| Formula | Space group | Theory | ħω_p (r²SCAN) [eV] | r2SCAN resistivity of a square wire of width 8 nm at room temperature [uOhm cm] | Phonon contribution to the resistivity at 77 K (Ziman formula, r2SCAN meta-GGA) [uOhm cm] | r2SCAN Drude scattering time τ at room temperature [fs] | r2SCAN phonon-limited TCR at room temperature [% per K] | Maximum-to-minimum directional resistivity ratio |
|---|---|---|---|---|---|---|---|---|
| MgCu2Ge | I41/amd | DFT-r2SCAN | 5.66 | 13.4 | 1.88 | 13.9 | 0.358 | 7.27 |